First-principles data

DFT-r2SCAN predicts that PuPO₄F [Pnma] has an electron band mass of 9.80 m₀.

r²SCAN+U predicts that PbFe₂Se₄O₁₂ [P1] has an electron band mass of 31.00 m₀.

r²SCAN+U+rVV10 predicts that MnMgK₂Cl₆ [R-3m] has an electron band mass of 10.00 m₀.

r²SCAN+rVV10 predicts that TaAgBaS₄ [P2₁/m] has an electron band mass of 2.30 m₀.

r²SCAN+rVV10 predicts that PuTlLiCl₅ [C2/c] has an electron band mass of 25.00 m₀.

r²SCAN+U predicts that TbCu3Fe4O12 [Im-3] has an electron band mass of 14.00 m₀.

DFT-r2SCAN gives Na2BeS2 [Ibam] an electron band mass of 0.34 m₀.

DFT-r2SCAN gives InCuIrNb [F-43m] an electron band mass of 1.20 m₀.

r²SCAN+rVV10 predicts that Bi₂Ba₆AsP [P2₁/c] has an electron band mass of 0.23 m₀.

r²SCAN+rVV10 predicts that CdK₂Cl₃F [Immm] has an electron band mass of 0.48 m₀.

DFT-r2SCAN gives Ga₂Ba₄O₇ [P2₁/c] an electron band mass of 0.43 m₀.

r²SCAN+rVV10 predicts that Ga₂K₂Se₃ [C2/m] has an electron band mass of 0.29 m₀.

r²SCAN+U+rVV10 gives Ti₂Rb₃Br₉ [Cmc2₁] an electron band mass of 4.20 m₀.

r²SCAN+rVV10 gives K2AuAsS4 [P21/m] an electron band mass of 0.41 m₀.

DFT-r2SCAN predicts that ZrRb₂F₆ [Cmcm] has an electron band mass of 26.00 m₀.

r²SCAN+U+rVV10 predicts that CrLiK₂Br₆ [P-3m1] has an electron band mass of 2.60 m₀.

r²SCAN+rVV10 predicts that Nb₆SI₉ [P-1] has an electron band mass of 11.00 m₀.

r²SCAN+rVV10 predicts that RbAlN₄H₈ [P4/n] has an electron band mass of 0.43 m₀.

r²SCAN+rVV10 gives NaK₂RbCl₄ [Cmcm] an electron band mass of 0.46 m₀.

r²SCAN+rVV10 gives Sr2SnS4 [Cmmm] an electron band mass of 0.33 m₀.

DFT-r2SCAN predicts that Cu5(SeO3)4Cl2 [P21/c] has an electron band mass of 35.00 m₀.

r²SCAN+rVV10 gives C26H38N4O8P2 [P-1] an electron band mass of 7.60 m₀.

r²SCAN+rVV10 predicts that BiRb₂Cs₄As [P-6m2] has an electron band mass of 0.18 m₀.

DFT-r2SCAN gives Li₂Na₂SeS [P4mm] an electron band mass of 0.32 m₀.